| Compound | Symmetry | System | Functional | Remark | Binding energy (positive if they attract) [eV] |
|---|---|---|---|---|---|
| cubic Cu | #225 | Ni_Cu-N_i pair, 108-site supercell, 4.04 Å apart, sharing 1 host neighbour, N beside 6 Cu | r²SCAN | not checked against measurements | -0.007 |
| hexagonal Ru | #194 | substitutional Ti-P pair (both on Ru sites), 96-site supercell, 2.78 Å apart, on lattice sites 2.65 Å apart, sharing 2 host neighbours | RPBE on rescaled r²SCAN geometries | the same calculation in r2SCAN missed its lab check on indium's pairs in Cu and Ag; the interaction reaches far, so further shells and periodic images may matter | 0.198 |